Ir2Nb4VZr in P-4m2
functional: PBEsol
average volume per atom: 17 Å^3/atom

NH4At in P-43m, P substituting for N, 1 in 8
functional: r2SCAN
unit-cell parameter a: 4.486 Å
mean distance between the dopant and its 4 nearest neighbours: 1.410 Å
change in average atomic volume: 3.323 %